formula & system & theory & remark & E$_{a}$,app (from the gas-phase reactant) [eV] \\
\hline
the reaction Ir(EtCp)(chd)* → Ir(cyclo[CH2CHCHCHCHCH])(EtCp)* + H* on Ir(111) precovered with 1.2 (EtCp) per nm² & 1.61 nm² cell, chd: 1,3-cyclohexadiene & r²SCAN+rVV10//rev-vdW-DF2 & the same calculation in rev-vdW-DF2 missed its lab check on clean surfaces' barriers; any barrier to entering the layer is left out & -0.52 \\
the reaction H2* → 2 H* on Ru(10-15) precovered with 2.4 Me-amd per nm² & 1.69 nm² cell, Me-amd: N,N'-dimethylacetamidinate & optB88-vdW//rev-vdW-DF2 & the same calculation in rev-vdW-DF2 missed its lab check on clean surfaces' barriers; any barrier to entering the layer is left out & 0.06 \\